GGA-PBEsol run on Ar impurity at the bcc-Mo Σ13(510)[001] STGB, solute coverage of one atom per 0.76 nm² (remark: only its sign in r2SCAN was checked against measurements) finished: Rice-Wang change in the work of separation per solute atom (negative if embrittling) (solute left where the cleavage finds it) = -5.58 eV